Computed values

At the ωB97M-V//r²SCAN+rVV10 level, adsorption system of SnI4 on hydroxylated Al2O3(0001) (α phase), 15.3 bridging OH nm^-2 (coverage 0.73 per nm², intact) (remark: not checked against measurements) shows an electronic adsorption energy ΔE_ads, exothermic negative of -0.75 eV.
According to ωB97M-V//r²SCAN+rVV10, CH4 adsorbed on Si(100)-(2×1) with one NH2 and one H per dimer, all NH2 on the same side of the row (coverage 0.85 per nm², intact) (remark: not checked against measurements) has an electronic adsorption energy ΔE_ads, exothermic negative of -0.14 eV.
According to r²SCAN+rVV10//rev-vdW-DF2, Ru(CO)4 adsorbed on Ru(0001) precovered with 9.8 H per nm² (1.02 nm² cell) (remark: the same calculation in rev-vdW-DF2 missed its lab check on clean surfaces; it may split as it lands) has an adsorbate binding energy (negative = attractive) of -3.97 eV.
According to r²SCAN+rVV10, SiMeCl3 adsorbed on bare NiSi(010), in the setting Pnma, whose b is the shortest axis (coverage 0.89 per nm², intact) (remark: not checked against measurements; the thin slab distorts; the surface is metastable, as it has a lower form; at best metastable, as a reacted form is lower in r2SCAN+rVV10) has an electronic adsorption energy ΔE_ads, exothermic negative of -1.38 eV.
According to r²SCAN+rVV10, Hf(NEtMe)4 adsorbed on hydroxylated bixbyite Y2O3(111), with 3.1 bridging OH per nm² (coverage 0.52 per nm², intact) (remark: not checked against measurements; at best metastable, as a reacted form is lower in r2SCAN+rVV10; a bond of the surface opens) has an electronic adsorption energy ΔE_ads, exothermic negative of -2.23 eV.
According to r²SCAN+rVV10, GaEt3 adsorbed on Mo(110), with half a layer of O in threefold hollows (2×1) (coverage 0.89 per nm², intact) (remark: not checked against measurements; at best metastable, as a reacted form is lower in r2SCAN+rVV10) has an electronic adsorption energy ΔE_ads, exothermic negative of -1.31 eV.
At the r²SCAN+rVV10 level, AlMeCl2 adsorbed on amorphous HfO2 with 6.7 OH per nm² (coverage 0.84 per nm², intact) (remark: not checked against measurements; partly dissociated, with a bond stretched by over 18%; one small patch, and a learned potential made the glass; counts from the monomer, though the vapour can be largely dimers) shows an electronic adsorption energy ΔE_ads, exothermic negative of -2.74 eV.
At the r²SCAN+rVV10//rev-vdW-DF2 level, atomic F on F-precovered Ir(211) (14.6 F/nm²) (1.09 nm² cell) (remark: the same calculation in rev-vdW-DF2 missed its lab check on clean surfaces; the layer rearranges into a higher form than its reference, and a lower one may exist; the layer has a lower arrangement that the search missed) shows an adsorbate binding energy (negative = attractive) of -2.84 eV and an adsorption energy difference from the bare surface (positive if weaker) of 1.35 eV.
According to HSE06-D3//r²SCAN+rVV10, Me2S adsorbed on α-cristobalite SiO2(101) with 4.9 single silanols per nm² (coverage 0.61 per nm², intact) (remark: the same calculation in r2SCAN+rVV10 missed its lab check) has an electronic adsorption energy ΔE_ads, exothermic negative of -0.68 eV.
According to vdW-DF2, pyridine adsorbed on bare TiN(111), ending in Ti (coverage 1.08 per nm², intact) (remark: the same calculation in r2SCAN+rVV10 missed its lab check) has an electronic adsorption energy ΔE_ads, exothermic negative of -2.86 eV.
According to rev-vdW-DF2//r²SCAN+rVV10, SiH2(NEt2)2 adsorbed on hydroxylated monoclinic ZrO2(-111), with 4.5 bridging OH per nm² (coverage 0.75 per nm², intact) (remark: not checked against measurements; a bond of the surface opens) has an electronic adsorption energy ΔE_ads, exothermic negative of -1.42 eV.
At the rev-vdW-DF2 level, AlCl3 adsorbed on Cu(100), with half a layer of Cl in fourfold hollows (c(2×2)) (coverage 0.99 per nm², intact) (remark: not checked against measurements; counts from the monomer, though the vapour can be largely dimers) shows an electronic adsorption energy ΔE_ads, exothermic negative of -0.61 eV.
According to RPBE//rev-vdW-DF2, CH3 adsorbed on Al/Ni-terminated NiAl(110) precovered with 2.4 (Cp) per nm² (1.64 nm² cell) (remark: the same calculation in rev-vdW-DF2 missed its lab check on clean surfaces; the search may have missed a lower arrangement of the layer) has an adsorbate binding energy (negative = attractive) of -0.87 eV.
At the r²SCAN+rVV10 level, atomic F adsorbed on bare diamond(100), with symmetric dimers (2×1) (coverage 0.99 per nm²) (remark: this method missed its lab check) shows an electronic adsorption energy ΔE_ads, exothermic negative of -4.66 eV and a ΔE_ads relative to ½ F2(g) of -3.80 eV.
According to RPBE-D3//r²SCAN+rVV10, N2H4 on F-terminated wurtzite ZnO(10-10), 11.9 F per nm² (coverage 0.75 per nm², intact) (remark: not checked against measurements; the surface is metastable, as it has a lower form; a bond of the surface opens) has an electronic adsorption energy ΔE_ads, exothermic negative of -1.56 eV.
At the rev-vdW-DF2//r²SCAN+rVV10 level, WF6 adsorbed on bare GaN(10-10) (coverage 1.01 per nm², intact) (remark: not checked against measurements; partly dissociated, with a bond stretched by over 18%) shows an electronic adsorption energy ΔE_ads, exothermic negative of -2.00 eV.
At the rev-vdW-DF2//r²SCAN+rVV10 level, H2O2 on amorphous Si3N4 (4.3 NH2 and 4.3 NH per nm²) (coverage 0.86 per nm², intact) (remark: not checked against measurements; one small patch, and a learned potential made the glass; the surface is metastable, as it has a lower form) shows an electronic adsorption energy ΔE_ads, exothermic negative of -0.96 eV.
According to RPBE-D3//r²SCAN+rVV10, EtSH adsorbed on a free monolayer of MoS2 (coverage 0.72 per nm², intact) (remark: not checked against measurements) has an electronic adsorption energy ΔE_ads, exothermic negative of -0.38 eV.
At the ωB97M-V//r²SCAN+rVV10 level, AlMe3 adsorbed on hydroxylated β-Ga2O3(010), with 5.8 terminal OH and 5.8 bridging OH per nm² (coverage 0.73 per nm², intact) (remark: not checked against measurements; counts from the monomer, though the vapour can be largely dimers; at best metastable, as a reacted form is lower in r2SCAN+rVV10) shows an electronic adsorption energy ΔE_ads, exothermic negative of -1.53 eV.
At the rev-vdW-DF2 level, HCl adsorbed on Al-terminated γ-TiAl(110) (remark: this method missed its lab check) shows an adsorbate binding energy (negative = attractive) of -0.25 eV.
At the RPBE//rev-vdW-DF2 level, SiBr3Cl on Si-terminated C54-TiSi2(111) (remark: the same calculation in rev-vdW-DF2 missed its lab check) shows an adsorbate binding energy (negative = attractive) of 0.26 eV and a formation energy with HCl(g), SiH4(g), HBr(g) and H2(g) as reference species of -2.40 eV.
According to RPBE-D3//r²SCAN+rVV10, HF(ads) on bare α-phase MoO3(010) (coverage 0.77 per nm², intact) (remark: not checked against measurements) has an electronic adsorption energy ΔE_ads, exothermic negative of -0.13 eV.
According to RPA+rSE@PBEsol//r²SCAN+rVV10, Ge(100)-(2×1) with one Cl on each dimer atom and adsorbed SiCl4 (coverage 0.78 per nm², intact) (remark: not checked against measurements) has an electronic adsorption energy ΔE_ads, exothermic negative of -0.28 eV.
At the HSE06-D3//r²SCAN+rVV10 level, C2H4 on the chlorinated rutile TiO2(110) surface carrying 2.6 terminal and 2.6 bridging Cl atoms per nm² (coverage 0.87 per nm², intact) (remark: not checked against measurements; depends on the slab's thickness) shows an electronic adsorption energy ΔE_ads, exothermic negative of -0.61 eV.